Computed values

[TM] Cd2Zn3SeSTe3 (No. 8) (remark: doubtful: it includes the strain energy of another functional's geometry): energy relative to the Cm order with 67% unlike pairs = -9.150 meV/atom